First-principles data

Formula & Symmetry & Theory & Result \\
\hline
WC-type tantalum mononitride & - & r²SCAN & lightness in the CIE L*a*b* color space 70; a* (CIELAB colour) 0.00; b* coordinate in CIELAB colour space -1; C*ab 1 \\
Ca1 Hf1 La2 O6 & #146 & r²SCAN & shear modulus 59.3 GPa; modulus of elasticity in tension 152 GPa; ν 0.28; volumetric mass density 6.63 g/cm^3; bulk modulus (K) 106 GPa; universal anisotropic index 0.40 \\
Ga1 Rh4 Y4 & #12 & r²SCAN & imaginary part of the interband dielectric function at 0.5 eV 72; imaginary part of the interband dielectric function at 0.75 eV 43; imaginary part of the interband dielectric function at 1 eV 32; imaginary part of the interband dielectric function at 1.25 eV 27; imaginary part of the interband dielectric function at 1.5 eV 23; imaginary part of the interband dielectric function at 2 eV 17 \\
Ca1 La1 O4 & #8 & r²SCAN & magnitude of the La quadrupole coupling constant 26.6 MHz; highest La NQR frequency 5.69 MHz \\
Li6 O7 Rh2 & #2 & r²SCAN & average QTAIM atomic volume of Li 3.1 Å³; average QTAIM atomic volume of Rh 10.8 Å³; average QTAIM atomic volume of O 14.3 Å³ \\
Y8PtGe3Te4 & R-3m & r²SCAN+rVV10 & lightness in the CIE L*a*b* color space 65; a* (CIELAB colour) 5; b* coordinate in CIELAB colour space 0.00; C*ab 5 \\
Sn10 Y11 & #139 & r²SCAN & electronic density of states N(EF) with SO coupling 0.59 per eV per atom \\
Mn2IrTe6 & P-31m & r²SCAN with spin–orbit coupling & magnetic anisotropy constant K 1.66 MJ/m³; E_MAE 1.2 meV per magnetic atom \\